Computed values

- 4H-silicon carbide, Mg–O complex (Mg_Si–O_i), 4H polytype, charge -1, spin 1/2, on the quasi-cubic site of Si, about Cs symmetry, nucleus: Si with 4 C at 1.85 to 1.89 Å, 4.46 Å from the atom with the most spin, mean of 2 alike: DD-PBE0 on HSE06 geometries (remark: the isotropic part lacks core polarization) ²⁹Si Fermi contact term -11.6 MHz, anisotropic part b of the silicon-29 hyperfine interaction (where A∥ = a + 2b) -1.52 MHz